Computed values

| Compound | Space group | Theory | Remark | Result |
|---|---|---|---|---|
| Sc2InN | P63/mmc | r2SCAN meta-GGA | - | magnetic moment 0.00 μ_B/atom |
| Ca2KO10Ta3 | P-1, #2 | r2SCAN meta-GGA | - | formation energy from the elements -3.19 eV atom⁻¹ |
| CrO5Sr3 | P4/ncc, #130 | r2SCAN+U | - | magnetic moment 0.00 μ_B/atom |
| CuI2Li | I-42d, #122 | r2SCAN meta-GGA | - | magnetic moment 0.00 μ_B/atom |
| BiCa2Cs2Sb | P4/nmm, #129 | r2SCAN+rVV10 | - | average volume per atom 43.5 Å^3/atom |
| Co4Fe3Mn (100) surface | Im-3m, #229 | r2SCAN meta-GGA | - | γ_surf 2.91 J m-2 |
| CPb2Zr2 (0001) surface | P-3m1, #164 | r2SCAN meta-GGA | - | γ_surf 0.10 J m-2 |
| beta-boron trioxide | Cmc21, #36 | PBE0 | - | magnetic moment 0.00 μ_B/atom |
| HfGe4O10 | Pbcn | r2SCAN meta-GGA | - | ρ 7.25 g/cm3; formation energy with respect to competing phases 36 meV per atom; atomisation energy per atom 5.51 eV atom⁻¹ |
| HgLa2O2 | I4/mmm, #139 | r2SCAN meta-GGA | - | average volume per atom 22.3 Å^3/atom |
| HfO8Sn3 | Pmma, #51 | r2SCAN meta-GGA | - | magnetic moment 0.00 μ_B/atom |
| magnesium indium selenide | I-4, #82 | HSE06 hybrid DFT | - | formation energy from the elements -0.89 eV atom⁻¹ |
| cubic Laves phase Be2Ta (211) surface | - | r2SCAN meta-GGA | - | γ_surf 2.82 J m-2 |
| AcCu2Si2 | I4/mmm | r2SCAN meta-GGA | - | ρ 7.51 g/cm3; formation energy with respect to competing phases -28 meV per atom; atomisation energy per atom 4.65 eV atom⁻¹; DOS at E_F 0.29 per eV per atom |
| Y16AlSi11 | P-4 | DFT-LDA | - | average volume per atom 22.9 Å^3/atom |
| germania | Pbca, #61 | r2SCAN+rVV10 | - | formation energy with respect to competing phases 67 meV per atom |
| copper germanate | P21/c, #14 | r2SCAN+U | - | magnetic moment 0.00 μ_B/atom |
| AgAlCd2O4 | I-42m, #121 | HSE06 hybrid DFT | - | calculated direct gap E_g^dir 1.78 eV |
| Sr32Se31 | Pm-3m | r2SCAN meta-GGA | - | ρ 4.42 g/cm3; atomisation energy per atom 4.49 eV atom⁻¹ |
| CdO8P2Sr2 | R3, #146 | r2SCAN meta-GGA | - | ρ 4.95 g/cm3; formation energy with respect to competing phases 25 meV per atom; atomisation energy per atom 5.39 eV atom⁻¹ |
| yttrium metaborate | P21/c, #14 | r2SCAN meta-GGA | - | modulus of rigidity 56 GPa; Young modulus 148 GPa |
| Ag3SF | P1 | r2SCAN+rVV10 | - | formation energy from the elements -0.57 eV atom⁻¹ |
| Al2CsSbTe2 | P-4m2, #115 | HSE06+D3 | - | average volume per atom 32.4 Å^3/atom |
| AlBe6LiS16Zn8 | P1, #1 | r2SCAN+rVV10 | - | average volume per atom 17.3 Å^3/atom |
| Nb7Pd4Pt12Au4 | C2/m | r2SCAN meta-GGA | - | formation energy from the elements -0.60 eV atom⁻¹ |
| lanthanum tantalate | P2/c, #13 | HSE06 hybrid DFT | - | calculated energy band gap 5.57 eV |
| Rb3AlO3 | C2/m | G0W0 from r2SCAN (with r2SCAN's spin-orbit coupling added) | - | calculated min. direct gap (G0W0, incl. SOC) 5.43 eV; calculated difference between the direct and fundamental band gaps (G0W0+SOC) 0.00 eV |
| AsCo2NU | Cmcm, #63 | r2SCAN meta-GGA | - | highest magnetic moment on any atom 1.71 μ_B; μ_0M_s 0.00 T; absolute value of the spin polarization at E_F 25 % |
| Ta3OsSi3 | Cmcm | r2SCAN meta-GGA | - | bulk modulus B 236 GPa |
| Sr4Ti5O14 | C2/m | r2SCAN+U | - | formation energy from the elements -3.42 eV atom⁻¹ |
| BeMoSi | Pnma, #62 | r2SCAN meta-GGA | - | bulk modulus B 199 GPa |
| MgO6PmSiSm | P21, #4 | HSE06 hybrid DFT | 4f levels left out | calculated energy band gap 6.15 eV |